Compound, Case, Theory, Remark, Result
Rh + W system (two neutral atoms in free space), "lowest electronic state found, positive if the W end is positive", scalar-relativistic r2SCAN, -, dipole moment with the atoms 1.5 Å apart 0.76 D; dipole moment with the atoms 1.6 Å apart 1.10 D; dipole moment with the atoms 1.8 Å apart 1.58 D; dipole moment with the atoms 2 Å apart 1.38 D
gaseous Pt(acnac)2, acnac: 4-methylamino-3-penten-2-onato, PBE0-D3(BJ), -, permanent electric dipole moment 0.14 D; HOMO eigenvalue -5.19 eV; calculated ΔE_HOMO-LUMO 4.39 eV; E_ZPVE 814.2 kJ mol⁻¹; standard entropy S° at 298 K 598 J/(mol K); harmonic frequency of the mode with the highest IR intensity 1585 cm-1
gaseous Ba(C2H12B2N)2(dme) (C2H12B2N has SMILES [BH3-][N+]([BH3-])(C)C), "from the crystal with space group P21/c, 4 formula units per primitive cell", rev-vdW-DF2, -, permanent electric dipole moment (μ) 6.13 D; mean r(Ba–O) 2.784 Å; mean r(Ba–B) 3.098 Å
P + Cs system (two neutral atoms in free space), "lowest electronic state found, positive if the Cs end is positive", scalar-relativistic r2SCAN, -, dipole moment with the atoms 2 Å apart 5.86 D; dipole moment with the atoms 2.2 Å apart 6.58 D; dipole moment with the atoms 2.4 Å apart 6.46 D; dipole moment with the atoms 2.6 Å apart 7.62 D
gaseous W(CO)4(OH2), name: aquatetracarbonyltungsten, ωB97M-V without VV10//ωB97X-D3(BJ), -, net dipole moment 8.86 D
gaseous C20H34Ge2N4 (SMILES CC[N]1[Ge][N](CC)c2cc3c(cc21)[N](CC(C)(C)C)[Ge][N]3CC(C)(C)C), "from the crystal with space group P21/c, 4 formula units per primitive cell", rev-vdW-DF2, -, permanent electric dipole moment (μ) 0.70 D; mean r(Ge–N) 1.886 Å
As + Pd system (two neutral atoms in free space), "lowest electronic state found, positive if the Pd end is positive", scalar-relativistic r2SCAN, -, dipole moment with the atoms 0.7 Å apart -2.18 D; dipole moment with the atoms 0.8 Å apart -1.85 D; dipole moment with the atoms 0.9 Å apart -0.73 D; dipole moment with the atoms 1 Å apart -1.67 D; dipole moment with the atoms 1.1 Å apart -1.08 D; dipole moment with the atoms 1.2 Å apart -0.52 D
gaseous SnFCl2, name: dichlorofluorotin, ωB97M-V without VV10//ωB97X-D3(BJ), -, net dipole moment 2.46 D
gaseous Sc(NMe2)3, -, PBE0-D3(BJ), -, permanent electric dipole moment 0.00 D; HOMO eigenvalue -5.62 eV; calculated ΔE_HOMO-LUMO 4.54 eV; E_ZPVE 638.2 kJ mol⁻¹; standard entropy S° at 298 K 514 J/(mol K); harmonic frequency of the mode with the highest IR intensity 2952 cm-1
gaseous B(NMe2)2, name: bis(dimethylamido)boron, ωB97M-V without VV10//ωB97X-D3(BJ), -, net dipole moment 1.56 D
gaseous c-C4H2F4, "name: 3,3,4,4-tetrafluorocyclobutene", ωB97M-V without VV10//ωB97X-D3(BJ), -, net dipole moment 3.44 D; static isotropic electronic polarizability α_iso 7.18 Å³
gaseous [MoI5]2, -, PBE0-D3(BJ), a ground state's spin is unsure, permanent electric dipole moment 0.02 D; HOMO eigenvalue -6.96 eV; calculated ΔE_HOMO-LUMO 1.71 eV; E_ZPVE 18.5 kJ mol⁻¹; standard entropy S° at 298 K 764 J/(mol K); harmonic frequency of the mode with the highest IR intensity 240 cm-1
V + Zr system (two neutral atoms in free space), "lowest electronic state found, positive if the Zr end is positive", scalar-relativistic r2SCAN, -, dipole moment with the atoms 0.6 Å apart -3.12 D; dipole moment with the atoms 0.7 Å apart -3.10 D; dipole moment with the atoms 0.8 Å apart -0.74 D; dipole moment with the atoms 0.9 Å apart 0.55 D; dipole moment with the atoms 1 Å apart 0.42 D; dipole moment with the atoms 1.1 Å apart 0.33 D
gaseous Ru(allyl)2, -, PBE0-D3(BJ), a ground state's spin is unsure, permanent electric dipole moment 0.29 D; HOMO eigenvalue -5.51 eV; calculated ΔE_HOMO-LUMO 4.23 eV; E_ZPVE 368.6 kJ mol⁻¹; standard entropy S° at 298 K 364 J/(mol K); harmonic frequency of the mode with the highest IR intensity 482 cm-1
gaseous Zr(C11H19O4)2(OtBu)2 (C11H19O4 has SMILES CC(C)(C)OC(=O)C=C([O-])OC(C)(C)C), "from the crystal with space group P-1, 4 formula units per primitive cell, an ordered model of a disordered crystal", rev-vdW-DF2, -, permanent electric dipole moment (μ) 0.35 D; mean r(Zr–O) 2.097 Å
gaseous SnH2(NCMe), NCMe: acetonitrile, PBE0-D3(BJ), -, permanent electric dipole moment 7.04 D; HOMO eigenvalue -5.44 eV; calculated ΔE_HOMO-LUMO 4.61 eV; E_ZPVE 152.7 kJ mol⁻¹; standard entropy S° at 298 K 352 J/(mol K); harmonic frequency of the mode with the highest IR intensity 1702 cm-1